Relaxed structures from a DFT study of interstitial Au at the perfect 60° dislocation in Si (Fd-3m)

They can include metastable forms and reference structures, such as a clean host or a free molecule. Learned potentials proposed many of the starting structures, and made any amorphous part.

The defect in the dipole's cell (AuSi576, charge -1), relaxed in r2SCAN:
577
Lattice="18.2425 -18.9558 -1.0481 21.6862 18.9558 0.6063 0 0 15.3992" pbc="T T T"
Si 23.815 -0.393 -0.193
Si 25.958 0.455 -0.207
Si 17.611 -2.758 -0.063
Si 19.852 -16.193 0.015
Si 22.127 -15.389 0.025
Si 20.041 -6.719 0.05
Si 22.25 -5.92 0.047
Si 15.464 -3.595 0.007
Si 22.064 -3.557 -0.029
Si 24.259 -2.734 -0.001
Si 15.517 -15.43 0.074
Si 15.656 -13.08 0.141
Si 22.288 -13.023 0.073
Si 24.556 -12.26 0.112
Si 17.859 -12.245 0.092
Si 17.894 -9.887 0.109
Si 24.596 -9.867 0.107
Si 20.102 -9.08 0.082
Si 13.495 -6.834 0.146
Si 26.835 -6.644 0.117
Si 15.635 -5.948 0.087
Si 29.083 -3.309 0.116
Si 11.288 -3.181 0.14
Si 13.543 -9.151 0.178
Si 26.85 -9.067 0.164
Si 29.088 -5.757 0.182
Si 11.343 -9.881 0.346
Si 10.884 -0.932 0.328
Si 31.542 -2.625 0.363
Si 9.122 -6.142 0.482
Si 38.836 -0.424 0.53
Si 32.274 -0.327 0.487
Si 34.546 0.401 0.531
Si 6.907 -6.783 0.605
Si 9.133 -3.855 0.587
Si 34.985 2.734 0.741
Si 4.981 -2.74 0.758
Si 30.812 3.847 0.914
Si 33.037 6.769 0.887
Si 5.43 -0.403 0.971
Si 7.704 0.318 1.037
Si 1.167 0.424 0.98
Si 30.82 6.132 1.01
Si 29.072 0.897 1.132
Si 8.403 2.626 1.133
Si 28.596 9.866 1.144
Si 28.657 3.147 1.322
Si 10.838 3.297 1.34
Si 10.841 5.752 1.294
Si 26.439 6.817 1.33
Si 13.084 9.066 1.311
Si 26.396 9.135 1.304
Si 24.296 13.072 1.35
Si 17.674 5.913 1.431
Si 24.295 5.94 1.391
Si 13.092 6.642 1.356
Si 19.885 6.711 1.428
Si 19.834 9.072 1.401
Si 15.343 9.853 1.378
Si 22.044 9.881 1.375
Si 15.395 12.242 1.384
Si 22.09 12.24 1.397
Si 17.666 13.015 1.418
Si 24.45 15.424 1.422
Si 15.615 2.729 1.491
Si 22.302 2.753 1.536
Si 17.824 3.549 1.51
Si 24.453 3.588 1.471
Si 17.881 15.381 1.494
Si 20.147 16.197 1.492
Si 13.964 -0.455 1.672
Si 20.529 -0.408 1.719
Si 27.19 -0.288 1.733
Si 16.102 0.391 1.658
Si 22.706 0.412 1.723
Si 18.732 -3.566 1.882
Si 25.532 -3.492 1.932
Si 14.359 -2.806 1.924
Si 20.912 -2.756 1.871
Si 16.553 -16.238 1.978
Si 18.783 -15.391 1.951
Si 18.947 -13.033 2.005
Si 21.181 -12.228 1.999
Si 21.224 -9.862 2.006
Si 16.796 -9.097 2.039
Si 23.46 -9.072 2.021
Si 16.731 -6.744 2.013
Si 23.415 -6.693 1.982
Si 18.913 -5.925 1.967
Si 25.648 -5.876 2.018
Si 12.351 -3.909 2.045
Si 27.78 -2.604 1.983
Si 14.589 -12.266 2.073
Si 14.614 -9.929 2.099
Si 27.974 -9.914 2.108
Si 30.226 -6.618 2.133
Si 12.429 -6.191 2.124
Si 32.513 -5.885 2.247
Si 10.236 -9.164 2.31
Si 32.641 -3.502 2.292
Si 31.185 0.704 2.289
Si 10.223 -6.863 2.368
Si 34.993 -2.761 2.353
Si 35.535 -0.438 2.449
Si 8.118 -2.948 2.548
Si 37.794 0.384 2.464
Si 5.86 -5.963 2.555
Si 5.932 -3.633 2.649
Si 33.978 3.606 2.68
Si 10.839 -0.899 2.774
Si 31.771 2.93 2.775
Si 34.069 5.938 2.781
Si 2.2 -0.392 2.907
Si 4.48 0.418 2.942
Si 8.563 -0.664 2.956
Si 4.967 2.752 2.998
Si 29.722 6.826 2.984
Si 29.697 9.129 3.041
Si 7.306 3.475 3.061
Si 7.427 5.865 3.094
Si 27.554 6.046 3.233
Si 9.71 6.607 3.196
Si 11.96 9.907 3.218
Si 25.309 9.934 3.226
Si 12.145 2.628 3.32
Si 27.651 3.72 3.347
Si 14.282 5.88 3.303
Si 16.517 6.689 3.345
Si 23.188 6.734 3.313
Si 16.48 9.067 3.312
Si 23.134 9.086 3.292
Si 18.717 9.857 3.326
Si 18.77 12.223 3.34
Si 25.34 12.262 3.259
Si 21.009 13.03 3.334
Si 25.559 2.8 3.407
Si 14.389 3.497 3.381
Si 21.167 3.563 3.44
Si 21.005 5.92 3.359
Si 21.202 15.388 3.404
Si 23.434 16.227 3.379
Si 12.68 0.308 3.5
Si 18.985 2.752 3.456
Si 17.207 -0.419 3.624
Si 19.37 0.405 3.613
Si 23.918 -0.385 3.667
Si 26.089 0.488 3.662
Si 15.466 -3.602 3.85
Si 22.096 -3.55 3.807
Si 17.607 -2.764 3.79
Si 24.314 -2.733 3.826
Si 19.844 -16.192 3.865
Si 15.492 -15.434 3.908
Si 22.119 -15.382 3.874
Si 22.284 -13.019 3.922
Si 17.854 -12.249 3.938
Si 20.103 -9.08 3.929
Si 20.044 -6.716 3.895
Si 15.631 -5.957 3.942
Si 22.256 -5.916 3.892
Si 11.211 -3 3.857
Si 15.646 -13.08 3.977
Si 24.553 -12.256 3.958
Si 17.892 -9.889 3.956
Si 24.596 -9.865 3.955
Si 26.848 -9.068 4.013
Si 26.835 -6.643 3.966
Si 29.085 -5.758 4.026
Si 29.077 -3.309 3.972
Si 13.544 -9.187 4.056
Si 13.505 -6.877 4.05
Si 11.338 -9.911 4.201
Si 31.508 -2.644 4.199
Si 32.083 -0.313 4.226
Si 9.13 -6.096 4.322
Si 34.426 0.404 4.331
Si 9.126 -3.796 4.414
Si 38.82 -0.434 4.376
Si 6.918 -6.76 4.45
Si 5.015 -2.74 4.622
Si 34.951 2.727 4.569
Si 33.024 6.736 4.742
Si 1.139 0.429 4.823
Si 30.816 3.775 4.783
Si 5.541 -0.415 4.86
Si 30.81 6.074 4.869
Si 7.881 0.296 4.974
Si 8.438 2.632 4.993
Si 28.602 9.885 4.993
Si 10.848 5.753 5.149
Si 26.431 6.85 5.128
Si 26.395 9.163 5.128
Si 10.855 3.304 5.199
Si 24.295 5.95 5.232
Si 13.095 6.64 5.209
Si 13.086 9.064 5.164
Si 15.34 9.859 5.226
Si 22.046 9.878 5.226
Si 22.094 12.237 5.247
Si 15.388 12.25 5.228
Si 24.304 13.066 5.211
Si 15.604 2.728 5.34
Si 28.72 2.981 5.299
Si 24.444 3.599 5.315
Si 17.671 5.907 5.283
Si 19.884 6.706 5.281
Si 19.835 9.069 5.251
Si 17.659 13.015 5.266
Si 17.834 15.377 5.32
Si 24.478 15.421 5.282
Si 20.112 16.186 5.328
Si 22.296 2.76 5.373
Si 17.82 3.541 5.362
Si 13.832 -0.501 5.495
Si 20.534 -0.408 5.544
Si 15.998 0.38 5.493
Si 22.697 0.418 5.53
Si 18.732 -3.571 5.721
Si 20.907 -2.758 5.697
Si 27.23 -0.321 5.657
Si 16.529 -16.236 5.819
Si 18.769 -15.396 5.798
Si 21.176 -12.232 5.849
Si 23.409 -6.699 5.832
Si 18.918 -5.928 5.815
Si 12.28 -3.742 5.811
Si 25.523 -3.503 5.786
Si 14.363 -2.81 5.764
Si 27.777 -2.639 5.848
Si 18.939 -13.038 5.855
Si 14.603 -12.284 5.927
Si 21.219 -9.866 5.856
Si 16.799 -9.098 5.888
Si 23.456 -9.077 5.871
Si 16.737 -6.743 5.862
Si 12.38 -6.068 5.94
Si 25.643 -5.885 5.869
Si 14.629 -9.957 5.958
Si 27.974 -9.91 5.958
Si 30.224 -6.61 5.981
Si 10.239 -9.151 6.15
Si 32.513 -5.873 6.095
Si 32.637 -3.486 6.139
Si 10.214 -6.847 6.208
Si 34.986 -2.758 6.198
Si 31.374 0.636 6.239
Si 35.473 -0.425 6.258
Si 37.761 0.386 6.293
Si 5.876 -5.955 6.41
Si 8.178 -2.947 6.424
Si 29.087 0.876 6.356
Si 5.975 -3.623 6.515
Si 34.015 3.609 6.541
Si 31.826 2.917 6.646
Si 34.082 5.937 6.635
Si 2.186 -0.389 6.725
Si 4.444 0.429 6.745
Si 4.969 2.757 6.835
Si 29.717 6.827 6.828
Si 8.764 -0.722 6.916
Si 7.308 3.49 6.9
Si 7.426 5.876 6.937
Si 29.703 9.133 6.885
Si 9.711 6.614 7.044
Si 27.581 3.877 7.121
Si 27.508 6.161 7.057
Si 23.14 9.085 7.144
Si 11.96 9.912 7.068
Si 25.326 9.909 7.086
Si 25.357 12.248 7.116
Si 12.147 2.597 7.18
Si 25.55 2.806 7.237
Si 14.386 3.486 7.236
Si 14.279 5.872 7.157
Si 21.013 5.916 7.209
Si 16.513 6.686 7.193
Si 23.198 6.732 7.165
Si 16.477 9.064 7.158
Si 18.715 9.853 7.174
Si 18.769 12.218 7.184
Si 21.005 13.025 7.179
Si 21.196 15.382 7.228
Si 23.422 16.231 7.209
Si 18.991 2.75 7.306
Si 21.176 3.558 7.292
Si 17.209 -0.416 7.44
Si 12.743 0.281 7.425
Si 19.385 0.403 7.444
Si 23.792 -0.391 7.494
Si 25.928 0.462 7.47
Si 22.05 -3.561 7.638
Si 17.61 -2.759 7.632
Si 24.237 -2.732 7.637
Si 19.854 -16.192 7.706
Si 22.128 -15.388 7.72
Si 20.036 -6.723 7.746
Si 22.244 -5.923 7.74
Si 15.463 -3.598 7.705
Si 15.5 -15.438 7.773
Si 15.648 -13.087 7.839
Si 22.288 -13.024 7.77
Si 17.852 -12.251 7.79
Si 24.556 -12.26 7.81
Si 17.889 -9.892 7.807
Si 24.596 -9.868 7.806
Si 20.098 -9.084 7.78
Si 13.492 -6.839 7.846
Si 26.832 -6.645 7.815
Si 15.632 -5.952 7.786
Si 29.067 -3.311 7.843
Si 11.289 -3.181 7.843
Si 13.538 -9.159 7.876
Si 26.848 -9.068 7.864
Si 29.083 -5.757 7.879
Si 11.339 -9.892 8.045
Si 10.885 -0.932 8.03
Si 31.539 -2.639 8.076
Si 9.121 -6.142 8.183
Si 38.839 -0.425 8.199
Si 32.224 -0.336 8.172
Si 34.509 0.396 8.227
Si 6.907 -6.785 8.306
Si 9.134 -3.855 8.29
Si 34.962 2.726 8.44
Si 4.981 -2.738 8.456
Si 30.811 3.793 8.619
Si 33.03 6.755 8.584
Si 5.432 -0.403 8.669
Si 7.705 0.318 8.736
Si 1.17 0.425 8.667
Si 30.82 6.091 8.716
Si 28.995 0.891 8.792
Si 8.404 2.626 8.833
Si 28.596 9.863 8.843
Si 28.641 3.142 9.033
Si 10.839 3.297 9.04
Si 10.842 5.751 8.995
Si 26.441 6.811 9.034
Si 13.085 9.066 9.012
Si 26.397 9.131 9.007
Si 24.296 13.072 9.048
Si 17.674 5.912 9.129
Si 24.295 5.938 9.091
Si 13.092 6.641 9.058
Si 19.886 6.709 9.127
Si 19.834 9.071 9.098
Si 15.342 9.858 9.073
Si 22.045 9.879 9.074
Si 15.395 12.249 9.07
Si 22.09 12.238 9.094
Si 17.668 13.015 9.11
Si 17.884 15.379 9.138
Si 24.45 15.424 9.117
Si 15.617 2.728 9.192
Si 22.304 2.752 9.233
Si 17.826 3.548 9.21
Si 24.456 3.586 9.166
Si 20.15 16.195 9.162
Si 13.967 -0.456 9.372
Si 20.524 -0.41 9.417
Si 27.12 -0.287 9.413
Si 16.105 0.39 9.358
Si 22.7 0.411 9.421
Si 18.792 -15.391 9.643
Si 18.735 -3.567 9.574
Si 25.409 -3.514 9.58
Si 14.364 -2.808 9.625
Si 20.915 -2.758 9.557
Si 27.6 -2.624 9.602
Si 16.566 -16.235 9.665
Si 18.949 -13.033 9.701
Si 21.181 -12.23 9.696
Si 21.219 -9.866 9.704
Si 16.791 -9.103 9.737
Si 23.453 -9.079 9.719
Si 16.728 -6.748 9.711
Si 23.4 -6.704 9.679
Si 18.911 -5.928 9.664
Si 25.627 -5.887 9.709
Si 12.354 -3.91 9.746
Si 14.578 -12.279 9.772
Si 14.607 -9.938 9.797
Si 27.974 -9.91 9.809
Si 30.231 -6.605 9.826
Si 12.429 -6.193 9.823
Si 32.775 -3.521 9.93
Si 10.236 -9.168 10.008
Si 32.533 -5.894 9.952
Si 35.084 -2.773 10.03
Si 31.098 0.622 10.007
Si 10.223 -6.866 10.068
Si 35.58 -0.436 10.112
Si 37.827 0.383 10.143
Si 8.115 -2.947 10.249
Si 5.858 -5.96 10.253
Si 5.928 -3.631 10.349
Si 33.945 3.578 10.386
Si 10.839 -0.899 10.475
Si 31.73 2.87 10.514
Si 34.051 5.919 10.481
Si 2.198 -0.39 10.599
Si 4.479 0.418 10.637
Si 8.562 -0.664 10.657
Si 4.967 2.752 10.694
Si 29.722 6.816 10.68
Si 29.697 9.122 10.738
Si 7.306 3.476 10.759
Si 7.427 5.866 10.792
Si 27.555 6.036 10.94
Si 9.711 6.61 10.896
Si 11.962 9.915 10.919
Si 25.307 9.935 10.925
Si 12.145 2.628 11.02
Si 14.283 5.88 11.003
Si 16.518 6.69 11.042
Si 23.189 6.73 11.015
Si 16.48 9.068 11.008
Si 23.134 9.084 10.993
Si 18.718 9.856 11.023
Si 18.773 12.222 11.034
Si 25.337 12.263 10.959
Si 21.009 13.03 11.031
Si 25.555 2.798 11.109
Si 14.391 3.496 11.081
Si 21.171 3.56 11.14
Si 27.652 3.707 11.066
Si 21.005 5.918 11.059
Si 21.194 15.39 11.089
Si 23.429 16.23 11.071
Si 12.681 0.307 11.2
Si 18.987 2.75 11.156
Au 30.092 -1.45 11.27
Si 17.211 -0.421 11.326
Si 19.374 0.403 11.316
Si 23.904 -0.386 11.369
Si 26.073 0.489 11.367
Si 22.075 -3.55 11.508
Si 17.619 -2.765 11.492
Si 24.28 -2.735 11.523
Si 19.849 -16.19 11.562
Si 15.548 -15.393 11.602
Si 22.122 -15.382 11.572
Si 22.285 -13.019 11.62
Si 17.871 -12.233 11.636
Si 20.106 -9.075 11.628
Si 20.043 -6.713 11.594
Si 15.633 -5.957 11.641
Si 22.252 -5.916 11.592
Si 15.475 -3.602 11.55
Si 28.67 -3.353 11.605
Si 11.211 -3 11.556
Si 15.668 -13.051 11.676
Si 24.553 -12.256 11.658
Si 17.898 -9.879 11.655
Si 24.591 -9.867 11.654
Si 26.842 -9.067 11.712
Si 13.507 -6.877 11.75
Si 26.818 -6.642 11.661
Si 29.072 -5.758 11.712
Si 13.544 -9.189 11.756
Si 11.338 -9.912 11.9
Si 9.13 -6.097 12.02
Si 32.14 -2.509 11.951
Si 32.372 -0.18 12.016
Si 34.634 0.507 12.028
Si 6.916 -6.757 12.146
Si 9.125 -3.796 12.113
Si 38.833 -0.43 12.07
Si 5.006 -2.739 12.322
Si 35.021 2.809 12.274
Si 33.022 6.733 12.443
Si 1.147 0.432 12.52
Si 30.803 3.776 12.502
Si 5.534 -0.414 12.559
Si 30.807 6.077 12.57
Si 7.876 0.297 12.674
Si 8.436 2.633 12.693
Si 28.599 9.888 12.686
Si 10.848 5.755 12.848
Si 26.429 6.851 12.829
Si 26.393 9.164 12.826
Si 10.854 3.304 12.898
Si 24.296 5.945 12.935
Si 13.095 6.642 12.908
Si 13.087 9.068 12.863
Si 15.344 9.854 12.927
Si 22.045 9.88 12.926
Si 15.402 12.242 12.93
Si 22.092 12.24 12.948
Si 24.3 13.069 12.91
Si 15.605 2.728 13.039
Si 28.72 2.959 13.023
Si 24.445 3.591 13.022
Si 17.671 5.908 12.981
Si 19.884 6.707 12.981
Si 19.834 9.071 12.951
Si 17.673 13.008 12.966
Si 17.872 15.365 13.023
Si 24.465 15.425 12.982
Si 20.134 16.188 13.029
Si 22.297 2.757 13.078
Si 17.822 3.541 13.061
Si 13.833 -0.501 13.195
Si 15.999 0.379 13.194
Si 22.701 0.414 13.241
Si 20.538 -0.409 13.252
Si 18.741 -3.568 13.431
Si 20.919 -2.756 13.415
Si 27.238 -0.317 13.361
Si 16.55 -16.226 13.521
Si 18.784 -15.391 13.5
Si 21.18 -12.231 13.549
Si 23.403 -6.704 13.533
Si 18.922 -5.926 13.517
Si 12.282 -3.741 13.508
Si 25.446 -3.514 13.512
Si 14.366 -2.81 13.462
Si 18.945 -13.033 13.555
Si 14.613 -12.274 13.629
Si 21.219 -9.866 13.556
Si 16.804 -9.092 13.589
Si 23.454 -9.08 13.572
Si 16.74 -6.739 13.563
Si 12.382 -6.067 13.639
Si 25.633 -5.888 13.573
Si 27.658 -2.647 13.592
Si 14.634 -9.949 13.659
Si 27.974 -9.907 13.657
Si 30.224 -6.596 13.676
Si 10.239 -9.149 13.848
Si 32.526 -5.894 13.8
Si 10.215 -6.845 13.906
Si 32.768 -3.525 13.943
Si 35.068 -2.765 13.921
Si 35.532 -0.422 13.978
Si 37.803 0.395 14.003
Si 31.438 0.669 13.975
Si 5.875 -5.955 14.109
Si 8.175 -2.947 14.122
Si 29.132 0.843 14.069
Si 5.971 -3.622 14.213
Si 34.037 3.628 14.249
Si 34.09 5.953 14.338
Si 2.18 -0.388 14.43
Si 4.44 0.429 14.447
Si 31.843 2.954 14.362
Si 4.966 2.757 14.537
Si 29.712 6.844 14.522
Si 8.761 -0.722 14.615
Si 7.306 3.491 14.6
Si 7.426 5.877 14.637
Si 29.7 9.145 14.579
Si 9.711 6.616 14.743
Si 27.577 3.877 14.827
Si 27.508 6.162 14.754
Si 23.139 9.087 14.843
Si 11.959 9.919 14.764
Si 25.324 9.913 14.783
Si 25.354 12.252 14.814
Si 12.146 2.597 14.879
Si 14.386 3.486 14.934
Si 14.279 5.872 14.855
Si 21.012 5.917 14.91
Si 16.514 6.685 14.893
Si 23.197 6.733 14.866
Si 16.478 9.062 14.86
Si 18.715 9.853 14.876
Si 18.771 12.219 14.891
Si 21.004 13.028 14.882
Si 21.188 15.386 14.945
Si 23.417 16.233 14.917
Si 18.99 2.751 15.006
Si 25.553 2.8 14.951
Si 21.175 3.558 14.993
Si 17.209 -0.415 15.142
Si 12.742 0.281 15.123
Si 19.385 0.403 15.147
